formula, space group, theory, volume [Å³ per atom]
AgPS4, "P-1, No. 2", r2SCAN+rVV10, 25.5